Computed values

With MACE-MPA-0 (machine-learned potential), we obtain for Re incorporated on the Sn sublattice in Sr2SnO4 in No. 64 (1 of 4 replaced) a substitution energy of 1.3 eV. Calculations on a Te-for-Br substitution (Te_Br) in rhombohedral cesium hexafluorobromate in R-3m (substitution level 1/4) with DFT (r2SCAN) yield a substitution energy of -6.3 eV. Calculations on an Ag-for-Zn substitution (Ag_Zn) in cubic zinc selenide (substitution level 1/16) with DFT (r2SCAN) yield a substitution energy of 2.2 eV. With HSE06+D3(BJ), we obtain for a Se-for-S substitution (Se_S) (site 3 of 6) in trigonal SnTaHfS6 in P3m1 (substitution level 1/24) a substitution energy of 0.4 eV. With DFT (r2SCAN), we obtain for a Pt-for-Co substitution (Pt_Co) in orthorhombic Al6Rh2CoRu3 in Cmmm (substitution level 1/4) a substitution energy of -1.6 eV. Calculations on Te substituting for Cl (site 2 of 2) in Ag4Cl3Br in I-42m (1 in 12) with DFT (r2SCAN) yield a substitution energy of 1.8 eV. Calculations on C substituting for S (site 3 of 4) in 6R-TaS2 in R3m (1 in 16) with vdW-DF2 yield a substitution energy of 2.7 eV. Calculations on Nb substituting for Ta in Zr3TaS8 in R-3m (1 in 4) with r²SCAN+D3(BJ) yield a substitution energy of 0.1 eV. With r²SCAN+rVV10, we obtain for a Cr-for-Ge substitution (Cr_Ge) in monoclinic InCuGeO4 in Cc (substitution level 1/4) a substitution energy of -0.6 eV. Calculations on a Co-for-Pt substitution (Co_Pt) in tetragonal In4PtMg in I4/mcm (substitution level 1/4) with hybrid DFT (HSE06) (remark: doubtful: it includes the strain energy of another functional's geometry) yield a substitution energy of 3.0 eV. With SCAN+rVV10, we obtain for a Sc-for-In substitution (Sc_In) in rock-salt indium phosphide in Fm-3m (substitution level 1/16) (remark: doubtful: it includes the strain energy of another functional's geometry) a substitution energy of -2.6 eV. With r²SCAN+rVV10, we obtain for an As-for-S substitution (As_S) in tetragonal HgMgS2 in I-42d (substitution level 1/16) a substitution energy of 2.6 eV.